(1,5-cyclooctadiene)(ethylcyclopentadienyl)iridium adsorbed on bare Ir(111), not dissociated, surface concentration 0.63E14 cm-2 by vdW-DF2 (remark: partly dissociated, with a bond stretched by over 18%) → min d(Ir–Ir) (adsorbate–substrate) 2.71 Å
amorphous oxide with a metal composition of In:Ga:Zn = 2:3:1, Ga atom (with a share of the trapped electrons; neighbours O at 1.90, 1.94 and 1.96 Å; nearest metal In at 2.65 Å; 4.07 Å from the defect) at interstitial H (charge -1; as a hydroxyl; nearest metals Ga at 2.3 Å, Ga at 2.4 Å, In at 2.7 Å, In at 2.8 Å and In at 3.0 Å) by r2SCAN ΔSCF (remark: not checked against measurements; a learned potential made the glass; metals trap two of the electrons, and in HSE06 such forms are almost never as stable as charge +1; includes a lasting rearrangement of the glass; without the cell's charged background, about 0.2 eV higher per unit of positive charge) → gallium 2p core-level binding energy minus its mean value in the film without defects -0.34 eV
H-decorated V_O near the interface between SiO2 and the polar GaN surfaces, depth 1.2 Å in a-SiO2 from interface 1 with the Ga face (0001) of GaN by HISS (remark: one site in one model; includes a wider rearrangement of the stack; the same calculation in HSE06 missed its lab check) → (+1/-1) charge transition level above the VBM of GaN 3.47 eV
α-cristobalite SiO2(101) with 4.9 single silanols per nm², reaction O-Fe(iPr-amd)* + H2 → O-FeH* + HiPr-amd (co-reactant's ligand exchange; following O-H* + Fe(iPr-amd)2 → O-Fe(iPr-amd)* + HiPr-amd; the grafted Fe is bonded to one O and one OH of the surface; iPr-amd = N,N'-diisopropylacetamidinato), 1.63 nm² cell by ωB97M-V//r2SCAN+rVV10 (remark: not checked against measurements) → adsorption energy before reaction (negative if bound) -0.09 eV, energy of the separated products relative to the separated reactants 1.41 eV, reaction energy to the adsorbed product state, referenced to the separated reactants, before desorption -0.28 eV, desorption energy of the gas-phase product 1.69 eV